r2SCAN+rVV10 run on pristine Ir(111), band of the C-H stretch of CH2 bonded to C and Ir (mixed with the antisymmetric C-H stretch of CH3 bonded to C; the higher in wavenumber of 2 such; one mode per cell) at the reacting site after the step ZnEt* → Zn* + Et* (earlier: ZnEt2 dissociates at its bond to Et), cell area 1.0 nm² (remark: the product may have lower forms) finished: mean length of the bonds involved in the stretch = 1.096 Å
HSE06 run on N-for-O substitution in amorphous Ga-Zn oxide with 1 Ga to every 1 Zn, at the position of a host O atom formerly bound to Ga (1.85 Å), Ga (1.86 Å) and Ga (1.87 Å) (remark: a learned potential made the glass; not checked against measurements, and a related check on crystals missed; the RPA puts such levels lower in energy; one site in one model) finished: Ec − ε(+/-) = 1.37 eV
HSE06 on r2SCAN geometries run on am-In2O3, In atom (bonded to 5 O; 3.55 Å from the defect) at an O vacancy holding one H (charge +1; as H on metal; the missing O was bonded to 4 In; nearest metals In at 2.1 Å, In at 2.1 Å, In at 2.4 Å, In at 2.5 Å and In at 3.5 Å) (remark: such values missed their lab check, which had only other elements; a learned potential made the glass) finished: C_Q(¹¹⁵In) = 245 MHz
r2SCAN run on H at an interstitial site in amorphous In-Sn-Zn oxide (In:Sn:Zn = 1:1:1 at. ratio), mean over O sites whose first shell is 2 In + 1 Zn (remark: a learned potential made the glass; not checked against measurements) finished: relative energy with respect to the average oxygen site, charge +1 = -0.48 eV
r2SCAN + Kubo-Greenwood on PBEsol geometries run on structurally amorphous Ti72Al18N10, static configuration from a melt quench (remark: this method missed its lab check on glasses; one sample is partly crystalline; a learned potential made the glass) finished: residual resistivity ρ0 = 201 μΩ cm
r2SCAN run on In-Ga-Zn oxide (amorphous, 5:1:6 metal atomic ratio), O atom (bonded to 4 In; 3.70 Å from the defect) at interstitial H (charge -1; as a hydroxyl; nearest metals In at 2.7 Å, Zn at 2.7 Å, Ga at 2.8 Å, Zn at 2.8 Å and Zn at 3.3 Å) (remark: not checked against measurements; a learned potential made the glass; it may ionize in a larger cell; metals trap two of the electrons, and in HSE06 such forms are almost never as stable as charge +1; without the cell's charged background, about 0.2 eV higher per unit of positive charge; with the core hole its sign may differ) finished: ΔEB(O 1s, initial state) with respect to the pristine-film O average = 0.39 eV, initial-state oxygen 1s core-electron binding energy minus that of the same atom without the defect = 0.23 eV
PBEsol on rescaled r2SCAN geometries run on cubic OsAl [Pm-3m, No. 221], free-standing 0.45 nm diameter [111] nanowire, 6 atoms per unit cell, composition Al3Os3, T = 300 K, transport along the wire axis (remark: not checked against measurements) finished: ballistic Landauer conductance at μ − EF = -0.2 eV = 3.96 G₀, ballistic Landauer conductance at μ − EF = -0.1 eV = 4.00 G₀, ballistic Landauer conductance at μ − EF = +0.1 eV = 3.99 G₀, ballistic Landauer conductance at μ − EF = +0.2 eV = 3.96 G₀
HSE06 run on zinc-blende SiGe [F-43m], Au on Si's site, an ordered alloy, in its lowest form at each charge (remark: the spin is unsure; not checked against measurements) finished: V_rel (q = -1, EF = VBM) = 5.1 Å³, V_rel (q = -1, EF = CBM) = 7.9 Å³, lowest (most negative or least positive) strain derivative of the formation energy among defect orientations, (001) biaxial tension, charge state -1, Fermi level at the valence band maximum = -186 meV/%, upper bound over defect orientations of the formation energy change per unit tensile biaxial strain in the (001) plane, charge -1, Fermi level at VBM = 41 meV/%, lowest slope of formation energy vs. tensile strain among defect orientations, uniaxial stress along [110], charge -1, Fermi level at the valence band maximum = -89 meV/%, max ∂E_form/∂ε for [110] uniaxial stress, tension positive, maximum taken over orientations, charge state q = -1, εF = VBM = 20 meV/%
RPBE run on rhombohedral germanium(II) telluride [R3m, No. 160], polar rhombohedral structure, in compression along [0001], other stresses relaxed (remark: past the first instability in r2SCAN) finished: true compressive stress at 8% compression = 2.24 GPa, true compressive stress at 10% compression = 3.06 GPa, true compressive stress at 12% compression = 3.92 GPa, true compressive stress at 14% compression = 4.59 GPa, true compressive stress at 16% compression = 5.04 GPa, true compressive stress at 18% compression = 5.41 GPa
r2SCAN+rVV10 run on surface-fluorinated β-Ga2O3(010), 11.6 F nm⁻², reaction Ga* + F* + NH3(g) → Ga(NH2)* + HF(g) at a top Ga atom (originally bonded to 3 F and 2 O), 1.37 nm² surface cell (remark: not checked against measurements; the surface is metastable, as it has a lower form) finished: reaction energy of the ligand uptake step = -0.44 eV
HISS run on elemental silicon, pair made of Au on a lattice site and S on a lattice site, spin magnetic moments of 2 and 1 μB in charge states +1 and 0, respectively (remark: the spin is unsure; such values missed their lab check) finished: vertical PL energy, conduction band electron captured by the defect at q = +1 = 0.56 eV, vertical photoionisation energy for electron release from charge state 0 = 0.91 eV, vertical emission energy for radiative hole capture at charge state 0 = 0.51 eV, vertical hole photoionization energy of the defect in charge state +1 = 0.86 eV
rev-vdW-DF2 run on clean rhodium (111) surface, ordered monolayer of the sulfonic acid C4H10O3S (R-SO3H → RSO3* + ½ H2, R = butyl), surface density 3.22 molecules per nm², 1 in each cell finished: number of gauche dihedrals in the tail chains = 0 per cell, mean molecule–substrate bond count = 3 per molecule, average distance from the adsorbate's O to the surface Rh atoms it is bonded to = 2.21 Å